1. Pa$_{2}$U$_{2}$Hf$_{5}$P$_{10}$ (P$\bar{1}$): r2SCAN meta-GGA net moment 0.00 μB/atom
2. K2BaAu4 (Pmma), (001) surface: r2SCAN meta-GGA surface energy 0.16 J/m2
3. Pt$_{4}$Ge (I4/m), (121) surface plane: r2SCAN meta-GGA work function 5.40 eV
4. Sr$_{6}$Zr$_{2}$SnO$_{10}$S$_{2}$ (P$\bar{1}$): r2SCAN meta-GGA density 4.98 g/cm³, energy above competing phases 17 meV/atom, cohesive energy 5.89 eV/atom
5. Ta$_{3}$Re$_{4}$Al (I4/mmm), (114) surface plane: r2SCAN meta-GGA work function 4.85 eV
6. K$_{7}$AsTeS (P6$_{3}$mc): r2SCAN+rVV10 energy of formation -0.90 eV/atom
7. TlCaF$_{5}$·H$_{2}$O (Cm): r2SCAN+rVV10 density 4.87 g/cm³, energy above competing phases 48 meV/atom, cohesive energy 4.04 eV/atom
8. Sr2ScGaSe5 (Cmc21): HSE06 hybrid DFT energy of formation -1.75 eV/atom
9. Mg$_{8}$Hg$_{7}$TcTe$_{16}$ (R3m): r2SCAN+rVV10 shear modulus 12 GPa, Young's modulus 34 GPa
10. Gd7Cu16FeO32 (P2): r2SCAN+U (remark: the magnetic order is undecided) largest atomic moment 6.90 μB, magnetisation 0.72 T, lead of parallel spins over the best other order -13 meV per magnetic atom
11. Sc3MoN4 (P2/c): r2SCAN+rVV10 net moment 0.00 μB/atom
12. YRhMoO$_{6}$ (Pna2$_{1}$), (310) surface plane: r2SCAN meta-GGA adsorption energy of whole H2O in the try's functional -1.57 eV
13. RbK2Pt8 intermetallic (#194): r2SCAN meta-GGA shear modulus 59 GPa, Young's modulus 151 GPa
14. Cs4HfIn4SiP8 (I222): DFT (PBEsol) density 4.61 g/cm³, energy above competing phases 61 meV/atom
15. La$_{2}$Si$_{3}$ (Cmcm), (010) surface plane: RPBE adsorption energy of N by RPBE -0.87 eV
16. Mn$_{2}$Os$_{3}$Si (Immm), NSP calculation: r2SCAN meta-GGA volume 12.6 Å³/atom